Task: estimate the r²SCAN result for the (100) facet of orthorhombic Al1 Ga2 Hf2 (space group Fdd2, No. 43) (4.7 Å film).
Answer: average nearest-neighbor distance 2.639 Å, geometric slab thickness excluding atomic radii 3.767 Å and smallest interatomic separation 2.528 Å